Computed values

MnTaSe3 (manganese tantalum selenide) (#11) by rVV10 → density of states N(E) averaged over approximately EF ± 0.2 eV 0.552 states/eV per atom, maximum site-projected spin moment 3.205 μB
Sc-Cd-In compound ScCdIn2 (#123), in the ScZnIn2 lattice by r²SCAN → density of states N(E) averaged over approximately EF ± 0.2 eV 0.314 states/eV per atom, average band velocity magnitude at EF 7.996 10⁵ m/s
Sc2CoGaGe (C2/m), -4.5% uniaxial strain along [100] by HSE → density of states N(E) averaged over approximately EF ± 0.2 eV 0.391 states/eV per atom
Na-Hg-Ca-Bi compound Na2Hg2CaBi2 (#166), +2% (0001) biaxial strain by GGA-PBEsol → density of states N(E) averaged over approximately EF ± 0.2 eV 0.328 states/eV per atom, average in-plane stress (σxx + σyy)/2 (tensile > 0) 1.366 GPa
Mo-Ir compound MoIr8 (#139) by r²SCAN → density of states N(E) averaged over approximately EF ± 0.2 eV 0.732 states/eV per atom
Sc2InSe (scandium indium selenide) (#160) by GGA-PBEsol → density of states N(E) averaged over approximately EF ± 0.2 eV 0.638 states/eV per atom, average band velocity magnitude at EF 3.481 10⁵ m/s
Mn2SnGe (I4mm), +3% biaxial strain in the (001) plane, other dimensions held by r²SCAN-L → density of states N(E) averaged over approximately EF ± 0.2 eV 0.882 states/eV per atom, average band velocity magnitude at EF 1.220 10⁵ m/s, E_strained − E_unstrained 22.09 meV/atom, average in-plane stress (σxx + σyy)/2 (tensile > 0) 8.031 GPa
Ag-Sc-In-Al compound AgScInAl (#47), +0.75% uniaxial strain parallel to [010] by r²SCAN → density of states N(E) averaged over approximately EF ± 0.2 eV 0.493 states/eV per atom, average band velocity magnitude at EF 6.516 10⁵ m/s, E_strained − E_unstrained 0.328 meV/atom, axial stress under uniaxial loading (tensile positive) 0.818 GPa
AgSbO2 (#166) by AM05 → density of states N(E) averaged over approximately EF ± 0.2 eV 1.046 states/eV per atom, average band velocity magnitude at EF 2.695 10⁵ m/s
CuAgGaBO4 (I-4), on the lattice of NaAgGaBO4 by GGA-PBEsol → density of states N(E) averaged over approximately EF ± 0.2 eV 0.541 states/eV per atom
Pd-Sn compound Pd7Sn3 (#12), +2% (001) biaxial strain by optB86b-vdW → density of states N(E) averaged over approximately EF ± 0.2 eV 0.438 states/eV per atom
Hf4TiPt3 (Cmmm) by r²SCAN → density of states N(E) averaged over approximately EF ± 0.2 eV 1.213 states/eV per atom
Ni-Cu compound Ni2Cu (#164), +1.5% (0001) biaxial strain by r²SCAN-L → density of states N(E) averaged over approximately EF ± 0.2 eV 1.258 states/eV per atom, average band velocity magnitude at EF 2.648 10⁵ m/s, spin polarisation of the electronic states near the Fermi level -71.33 %, maximum site-projected spin moment 0.568 μB, E_strained − E_unstrained 5.501 meV/atom, average in-plane stress (σxx + σyy)/2 (tensile > 0) 5.076 GPa
Ag-Cu compound Ag5Cu3 (#107), -1% uniaxial strain parallel to [100] by HSE → density of states N(E) averaged over approximately EF ± 0.2 eV 0.211 states/eV per atom, E_strained − E_unstrained 0.525 meV/atom, axial stress under uniaxial loading (tensile positive) -0.771 GPa
Au-Pb compound Au2Pb3 (#194), +0.5% (0001) biaxial strain by GGA-PBEsol → density of states N(E) averaged over approximately EF ± 0.2 eV 0.502 states/eV per atom, E_strained − E_unstrained 0.074 meV/atom, average in-plane stress (σxx + σyy)/2 (tensile > 0) 0.113 GPa
MgHf4C2As (#187), uniaxial [0001] strain of +1.6%, laterally clamped by TASK → density of states N(E) averaged over approximately EF ± 0.2 eV 0.435 states/eV per atom
PtIn2SnO6 (platinum indium tin oxide) (#146) by r²SCAN → density of states N(E) averaged over approximately EF ± 0.2 eV 0.408 states/eV per atom
CaPt2ZnGe (P4/nmm), on the lattice of CaPt2ZnSi by r²SCAN-L → density of states N(E) averaged over approximately EF ± 0.2 eV 0.466 states/eV per atom
Y3CoC4 (yttrium cobalt carbide) (#12) by r²SCAN+rVV10 → density of states N(E) averaged over approximately EF ± 0.2 eV 0.254 states/eV per atom
HgCdSeTe (#129) by GGA-PBEsol → density of states N(E) averaged over approximately EF ± 0.2 eV 0.463 states/eV per atom
beta-tungsten, -1.5% uniaxial strain parallel to [110] by LDA (remark: doubtful) → density of states N(E) averaged over approximately EF ± 0.2 eV 0.376 states/eV per atom
Zr2Ti2MoC4 (zirconium titanium molybdenum carbide) (#8), -4.5% (001) biaxial strain by r²SCAN → density of states N(E) averaged over approximately EF ± 0.2 eV 0.427 states/eV per atom, E_strained − E_unstrained 84.14 meV/atom, average in-plane stress (σxx + σyy)/2 (tensile > 0) -25.34 GPa
La-Zn-Ga compound LaZnGa (#194) by OFR2 → density of states N(E) averaged over approximately EF ± 0.2 eV 0.621 states/eV per atom
Sc6Ga2N (Fm-3m) by revTPSS → density of states N(E) averaged over approximately EF ± 0.2 eV 0.888 states/eV per atom
Y-Al-Co compound Y2AlCo3 (#166) by GGA-PBEsol → density of states N(E) averaged over approximately EF ± 0.2 eV 0.986 states/eV per atom
Ru-Co-Ni compound Ru5CoNi2 (#139) by SCAN → density of states N(E) averaged over approximately EF ± 0.2 eV 1.060 states/eV per atom, spin polarisation of the electronic states near the Fermi level 0.62 %, maximum site-projected spin moment 1.773 μB
PuGa (Pm-3m) by GGA-PBEsol → density of states N(E) averaged over approximately EF ± 0.2 eV 2.727 states/eV per atom, average band velocity magnitude at EF 1.570 10⁵ m/s, spin polarisation of the electronic states near the Fermi level 70.73 %, maximum site-projected spin moment 5.241 μB, energy per atom referenced to the I4/mmm structure 104.2 meV/atom
Mg-Au-Ag compound Mg2Au3Ag4 (#12) by WC → density of states N(E) averaged over approximately EF ± 0.2 eV 0.243 states/eV per atom
La-Pt-Ga compound LaPtGa2 (#65), -3% (010) biaxial strain by GGA-PBEsol → density of states N(E) averaged over approximately EF ± 0.2 eV 0.559 states/eV per atom, E_strained − E_unstrained 23.33 meV/atom, average in-plane stress (σxx + σyy)/2 (tensile > 0) -5.998 GPa
TaPt2S4Te2 (C2/m), +1.5% biaxial strain in the (001) plane by BEEF-vdW → density of states N(E) averaged over approximately EF ± 0.2 eV 0.587 states/eV per atom
IrPtNiSi3 (iridium platinum nickel silicide) (#25), in the CoPtNiSi3 lattice by optB88-vdW → density of states N(E) averaged over approximately EF ± 0.2 eV 0.458 states/eV per atom
Ti-Ru-Ni-Al compound TiRu2Ni3Al4 (#99) by r²SCAN+rVV10 → density of states N(E) averaged over approximately EF ± 0.2 eV 0.440 states/eV per atom